First-principles data

| formula | symmetry | case | functional | ionization energy [eV] |
|---|---|---|---|---|
| aluminum phosphate (001) | No. 4 | 9.0-Å-thick slab | PBE+D3 | 7.8 |
| MgSiAs2 | - | (11-20) film, about 10 Å thick (on the ordered crystal's own axes), with P for the outermost As | DFT (PBEsol) | 4.8 |